{"compound": "Ta2.25V0.75B2", "space_group": "P4/mbm", "system": "substitutionally disordered alloy", "method": "DFT (r2SCAN)", "enthalpy of mixing [meV atom⁻¹]": 43.9, "regular-solution interaction parameter [eV per shared site]": 0.391, "crystallographic density D_x [g/cm³]": 12.98, "relative volume of mixing ΔV_mix/V_Vegard [%]": 1.0}
{"compound": "CdSSe (Se fraction 0.364)", "space_group": "P6_3mc", "system": "substitutionally disordered alloy", "method": "r²SCAN+rVV10", "enthalpy of mixing [meV atom⁻¹]": 3.5, "regular-solution interaction parameter [eV per shared site]": 0.030, "crystallographic density D_x [g/cm³]": 5.12, "relative volume of mixing ΔV_mix/V_Vegard [%]": -0.1}
{"compound": "Ta0.75Nb2.25Sn", "space_group": "Pm-3n", "system": "random alloy", "method": "DFT (r2SCAN)", "enthalpy of mixing [meV atom⁻¹]": 0.1, "regular-solution interaction parameter [eV per shared site]": 0.001, "total spin moment per atom [μB per atom]": 0.00, "crystallographic density D_x [g/cm³]": 10.33, "relative volume of mixing ΔV_mix/V_Vegard [%]": 0.0}
{"compound": "Ti2V2O7", "space_group": "P1", "system": "substitutionally disordered alloy", "method": "r²SCAN+U", "enthalpy of mixing [meV atom⁻¹]": -65.9, "regular-solution interaction parameter [eV per shared site]": -0.725, "total spin moment per atom [μB per atom]": 0.36, "crystallographic density D_x [g/cm³]": 4.46, "relative volume of mixing ΔV_mix/V_Vegard [%]": 0.2}
{"compound": "V0.5Al0.5B2", "space_group": "P6/mmm", "system": "substitutionally disordered alloy", "method": "DFT (r2SCAN)", "enthalpy of mixing [meV atom⁻¹]": 24.8, "regular-solution interaction parameter [eV per shared site]": 0.298, "crystallographic density D_x [g/cm³]": 4.18, "relative volume of mixing ΔV_mix/V_Vegard [%]": -0.9}
{"compound": "BeSSe (Se fraction 0.246)", "space_group": "F-43m", "system": "substitutionally disordered alloy", "method": "DFT (r2SCAN)", "enthalpy of mixing [meV atom⁻¹]": 10.1, "regular-solution interaction parameter [eV per shared site]": 0.109, "crystallographic density D_x [g/cm³]": 2.90, "relative volume of mixing ΔV_mix/V_Vegard [%]": 0.0}
{"compound": "Ca(Cu0.25Rh0.75)2Si2", "space_group": "I4/mmm", "system": "substitutionally disordered alloy", "method": "DFT (r2SCAN)", "enthalpy of mixing [meV atom⁻¹]": 34.6, "regular-solution interaction parameter [eV per shared site]": 0.462, "crystallographic density D_x [g/cm³]": 5.69, "relative volume of mixing ΔV_mix/V_Vegard [%]": 0.2}
{"compound": "BaZr0.095Ti0.905O3", "space_group": "Pm-3m", "system": "random alloy", "method": "DFT (r2SCAN)", "remark": "The cell didn't keep the structure that is given, since the atoms of one kind of site moved 0.13 Å together, so its values are those of a distorted form", "enthalpy of mixing [meV atom⁻¹]": -6.3, "regular-solution interaction parameter [eV per shared site]": -0.368, "crystallographic density D_x [g/cm³]": 5.97, "relative volume of mixing ΔV_mix/V_Vegard [%]": 2.0}
{"compound": "Ca3SrIrO6", "space_group": "R-3c", "system": "random alloy", "method": "DFT (r2SCAN)", "enthalpy of mixing [meV atom⁻¹]": 9.1, "regular-solution interaction parameter [eV per shared site]": 0.134, "total spin moment per atom [μB per atom]": 0.09, "crystallographic density D_x [g/cm³]": 5.65, "relative volume of mixing ΔV_mix/V_Vegard [%]": 0.3}
{"compound": "Cu2Cd0.667Zn0.333GeSe4", "space_group": "I-42m", "system": "substitutionally disordered alloy", "method": "DFT (r2SCAN)", "enthalpy of mixing [meV atom⁻¹]": 1.5, "regular-solution interaction parameter [eV per shared site]": 0.054, "crystallographic density D_x [g/cm³]": 5.61, "relative volume of mixing ΔV_mix/V_Vegard [%]": 0.0}
{"compound": "Zr0.75Lu0.25Ge2", "space_group": "Cmcm", "system": "random alloy", "method": "DFT (r2SCAN)", "enthalpy of mixing [meV atom⁻¹]": -7.9, "regular-solution interaction parameter [eV per shared site]": -0.126, "crystallographic density D_x [g/cm³]": 7.67, "relative volume of mixing ΔV_mix/V_Vegard [%]": -0.5}
{"compound": "CdSeS (S fraction 0.257)", "space_group": "F-43m", "system": "substitutionally disordered alloy", "method": "r²SCAN+rVV10", "enthalpy of mixing [meV atom⁻¹]": 2.8, "regular-solution interaction parameter [eV per shared site]": 0.029, "crystallographic density D_x [g/cm³]": 5.42, "relative volume of mixing ΔV_mix/V_Vegard [%]": -0.1}
{"compound": "Si(S0.111Se0.889)2", "space_group": "Ibam", "system": "substitutionally disordered alloy", "method": "r²SCAN+rVV10", "enthalpy of mixing [meV atom⁻¹]": 1.7, "regular-solution interaction parameter [eV per shared site]": 0.026, "crystallographic density D_x [g/cm³]": 3.51, "relative volume of mixing ΔV_mix/V_Vegard [%]": 0.3}
{"compound": "Cu2ZnSn0.25Ge0.75S4", "space_group": "Pmn21", "system": "random alloy", "method": "DFT (r2SCAN)", "enthalpy of mixing [meV atom⁻¹]": 2.5, "regular-solution interaction parameter [eV per shared site]": 0.107, "crystallographic density D_x [g/cm³]": 4.46, "relative volume of mixing ΔV_mix/V_Vegard [%]": 0.0}
{"compound": "BaZr0.619Sn0.381O3", "space_group": "Pm-3m", "system": "substitutionally disordered alloy", "method": "DFT (r2SCAN)", "enthalpy of mixing [meV atom⁻¹]": -13.8, "regular-solution interaction parameter [eV per shared site]": -0.293, "crystallographic density D_x [g/cm³]": 6.54, "relative volume of mixing ΔV_mix/V_Vegard [%]": -0.1}
{"compound": "Al3.5Rh0.5C3", "space_group": "R-3m", "system": "random alloy", "method": "DFT (r2SCAN)", "remark": "Its Rh was calculated without spin, though such an ion may have a moment. In our three tests the state with spin was the lower, so these values may be a wrong state's", "enthalpy of mixing [meV atom⁻¹]": 113.3, "regular-solution interaction parameter [eV per shared site]": 1.813, "crystallographic density D_x [g/cm³]": 3.71, "relative volume of mixing ΔV_mix/V_Vegard [%]": 0.8}